Compound & System & Method & Remark & Result \\
\hline
Pca2_1 Hf₀.₅Zr₀.₅O₂(111) ferroelectric capacitor with Pt(111) electrodes under short-circuit boundary conditions & 6 cation planes thick, ordered alloy, fcc Pt strained to fit the film, abrupt single-domain model, polarization counted from cubic fluorite, with 1/2 H added for each outermost cation at its top interface, at the bottom electrode & r²SCAN+rVV10 & this method missed its lab check; an electrode reconstructed; includes any change in the interface's bonding & n-type SBH difference between polarization states (away from minus toward the electrode) 0.06 eV; effective screening length of the metal–ferroelectric interface 0.008 Å \\
short-circuited Mo(110)/wurtzite Al₀.₆₇Sc₀.₃₃N(0001)/Mo(110) capacitor & 8 cation planes thick, ordered alloy with zigzag chains of the rarer cation, at +1% biaxial strain, bcc Mo strained to fit the film, abrupt single-domain model & r²SCAN+rVV10 & this method missed its lab check; includes any change in the interface's bonding & n-type SBH difference between polarization states (away from minus toward the electrode) -0.31 eV; effective screening length of the metal–ferroelectric interface -0.014 Å \\
a shorted capacitor of wurtzite Ga0.67Sc0.33N (0001) between Rh-ended RhAl(001) electrodes & 8 cation planes thick, ordered alloy with zigzag chains of the rarer cation, CsCl-type RhAl strained to fit the film, abrupt single-domain model & PBEsol on r²SCAN+rVV10 geometries & the same calculation in r2SCAN+rVV10 missed its lab check; includes any change in the interface's bonding & n-type SBH difference between polarization states (away from minus toward the electrode) 0.46 eV \\
ferroelectric o-phase (Pca21) ZrO₂ (111) layer between two grounded Ru (0001) contacts & 6 cation planes thick, hcp Ru strained to fit the film, abrupt single-domain model, polarization counted from cubic fluorite, with 1 O removed for each outermost cation at its top interface, at the top electrode & LDA on r²SCAN+rVV10 geometries & the same calculation in r2SCAN+rVV10 missed its lab check; includes any change in the interface's bonding & n-type SBH difference between polarization states (away from minus toward the electrode) 0.17 eV \\